Compound, System, Method, Remark, Initial-state chemical shift of the Ga 1s binding energy from its mean in the defect-free film [eV], Initial-state ΔBE(Ga 1s) vs. the same atom without the defect [eV]
glassy InGaZnO4, "Ga atom (bonded to 5 O; to 6 O without the defect; 2.45 Å from the defect) at an O vacancy holding one H (charge -1; as H on metal; the missing O was bonded to 1 In, 2 Ga and 1 Zn; nearest metals Zn at 1.8 Å, Ga at 2.2 Å, Ga at 2.4 Å, In at 2.5 Å and Ga at 2.9 Å)", r²SCAN, "not checked against measurements; a learned potential made the glass; it may ionize in a larger cell; metals trap two of the electrons, and in HSE06 such forms are almost never as stable as charge +1; includes a lasting rearrangement of the glass; without the cell's charged background, about 0.2 eV higher per unit of positive charge; with the core hole its sign may differ", 0.07, -0.11